## Mo$_3$VTe$_8$ in #44
rev-vdW-DF2 results
density of states within about 0.4 eV of the Fermi level: 0.391 states/eV per atom

## Pb$_5$SnZnSe$_7$ in #160
r²SCAN results
calculated smallest direct gap: 0.770 eV

## B$_5$AlN$_4$Sb$_2$ in #146
PBEsol results
reflectance at 589 nm: 31.42 %
refractive index at 589 nm: 3.419
extinction coefficient at 589 nm: 0.644
refractive index at 193 nm: 2.537
extinction coefficient at 193 nm: 2.027

## Nb4Ni3 in P6/mmm, on the lattice of Nb4Au3
WC results
density of states within about 0.2 eV of the Fermi level: 1.333 states/eV per atom

## Ni$_8$B$_3$C in #89
HISS results
calculated band gap: 0.00 eV

## BaCu$_2$P$_2$ in #139, +2.4% (100) biaxial strain
PET-OMat-S (machine-learned potential) results
volume: 20.0 Å³ per atom

## C$_8$H$_{18}$N$_2$Te$_4$ in #12
r²SCAN+D3(BJ) results
longest distance from C to its first shell of neighbours: 1.494 Å

## Li2HgSnS2Te2 in C2, +3.6% shear strain between [010] and [001]
LDA results
calculated smallest direct gap: 0.951 eV

## NiAs-type IrSn in #194, at 3 GPa
PBEsol results
density of states within about 0.2 eV of the Fermi level: 0.381 states/eV per atom
mean Fermi velocity: 7.977 10⁵ m/s

## CrW$_3$C$_2$N$_2$ in #156
HSE06 results
volume: 9.6 Å³ per atom

## KPrS$_2$ in #166, +0.8% (0001) biaxial strain
vdW-DF2 results
spin polarisation near the Fermi level: 100 %
largest spin moment on one atom: 1.909 μB

## Cu$_5$InF$_8$ in #166
SevenNet-l3i5 (machine-learned potential) results
remark: without LO-TO splitting
highest zone-center phonon frequency: 396 cm⁻¹

## Al$_2$TeO$_6$ in #162, +3% biaxial strain parallel to (11-20), zero out-of-plane strain
HLE16 results
mean electron effective mass: 0.30 electron masses

## Sc$_2$Al$_3$BN$_6$ in #146, +2% (0001) biaxial strain
SOGGA results
calculated smallest direct gap: 3.030 eV

## LiFeHfTiO$_6$ in #146
r²SCAN+rVV10 results
formation energy: -2.89 eV per atom

## Ti$_6$Si$_2$BC in #12, +1% (001) biaxial strain
r²SCAN results
longest distance from Si to its first shell of neighbours: 3.340 Å
strain normal to the (001) plane: -0.556 %